Compound	Space group	System	Method	Remark	Result
monoclinic hafnia	-	pair made of a native O interstitial and a Si-for-Hf substitution (O_{i}–Si_{Hf}), charge 0, at a 4-fold site of O, C1 symmetry, local vibrational mode: the highest of 2, mainly a stretch of O-O	RPBE at r²SCAN's lattice	its lab check passed, but had no case like this	harmonic vibrational frequency 936 cm^-1
zinc-blende Si0.5Ge0.5	F-43m, No. 216	pair made of an interstitial H atom and an interstitial H atom (H_{i}–H_{i}), an ordered alloy, charge 0, C2v symmetry, local vibrational mode: the 2nd highest of 4, mainly a rattling of the whole H2 molecule	PBEsol at r²SCAN's lattice	-	vibrational wavenumber in the harmonic approximation using a cell with 64 sites and a single k point 719 cm^-1
diamond-cubic Ge	Fd-3m	N on Ge's site next to P on Ge's site, at the measured lattice, charge 0, C3v symmetry, local vibrational mode: the highest of 3, 2-fold degenerate	r2SCAN meta-GGA	-	harmonic vibrational frequency 577 cm^-1; vibrational wavenumber in the harmonic approximation using a cell with 64 sites and a single k point 592 cm^-1; harmonic vibrational frequency with the defect's ¹⁴N replaced by ¹⁵N 559 cm^-1
diamond cubic silicon	Fd-3m, No. 227	pair made of an interstitial C atom and a substitutional Sn dopant (C_{i}–Sn_{Si}), charge 0, Cs symmetry, local vibrational mode: the 3rd highest of 3, mostly of atoms other than the defect's C	r2SCAN meta-GGA	-	harmonic vibrational frequency 533 cm^-1; vibrational wavenumber in the harmonic approximation using a cell with 64 sites and a single k point 539 cm^-1